First-principles data

Fe-doped 2H-MoS2 (P63/mmc) with 4.17% of Mo sites substituted (7.7×10²⁰ cm⁻³), bulk, neutral dopants in a periodic supercell, pristine r2SCAN+rVV10 lattice constants, C2v site symmetry, SOC neglected; TASK on r2SCAN+rVV10 geometries (remark: not checked against measurements; another form is close in energy, and other methods may prefer it); theoretical band center of the majority-spin Fe d states within the gap relative to E_VBM: 0.40 eV; theoretical minimum energy of the spin-majority Fe d level in the band gap, measured from the valence band maximum: 0.30 eV; theoretical top of the majority-spin Fe d impurity band in the band gap, measured from the valence band maximum: 0.50 eV; filling of the majority-spin Fe d level in the gap: 0.0 %; localization on Fe of the majority-spin Fe d level in the gap: 38 %
Fe-doped 2H-MoSe2 (P63/mmc) with 4.17% of Mo sites substituted (6.7×10²⁰ cm⁻³), bulk, neutral dopants in a periodic supercell, pristine r2SCAN+rVV10 lattice constants, C2v site symmetry, SOC neglected; r2SCAN on r2SCAN+rVV10 geometries (remark: not checked against measurements; another form is close in energy, and other methods may prefer it); theoretical band center of the majority-spin Fe d states within the gap relative to E_VBM: 0.71 eV; theoretical minimum energy of the spin-majority Fe d level in the band gap, measured from the valence band maximum: 0.57 eV; theoretical top of the majority-spin Fe d impurity band in the band gap, measured from the valence band maximum: 0.85 eV; filling of the majority-spin Fe d level in the gap: 0.0 %; localization on Fe of the majority-spin Fe d level in the gap: 37 %